Calculated properties

With DFT (r2SCAN), we obtain for an O atom (bonded to 3 In and 1 Zn; 2.89 Å from the defect) at an O vacancy (charge +2; the missing O was bonded to 2 In and 2 Zn; nearest metals In at 2.4 Å, Zn at 2.4 Å, In at 2.4 Å, Zn at 2.5 Å and Zn at 3.2 Å) in non-crystalline InGaZnO4 formed by cooling at 270 kelvin per picosecond (remark: not checked against measurements; a learned potential made the glass; without the cell's charged background, about 0.2 eV higher per unit of positive charge; with the core hole its sign may differ) an initial-state O 1s binding-energy shift (relative to its element's mean in the defect-free film) of 0.12 eV and an initial-state O 1s binding-energy shift (relative to the same atom without the defect) of 0.40 eV.